First-principles data

Sr-site In (6-fold site) in tristrontium silicate in P4/ncc (1 of 12 replaced) was studied in r²SCAN+D3(BJ), where its ΔE_sub equals 4.65 eV.
Sn-site As in La5AuSn2 in Pbam (1 of 8 replaced) was studied in r²SCAN, where its ΔE_sub equals -0.98 eV.